First-principles data

Crystal, Space group, Theory, Absorption cross section per unit volume of a small sphere in water from 400 to 700 nm [μm²/μm³], Absorption cross section per unit volume of a small sphere in water from 700 to 1350 nm [μm²/μm³]
MgCoNi, Imma, DFT-r2SCAN, 19, 4.2
YScS2, R3m, DFT-r2SCAN, 36, 5.6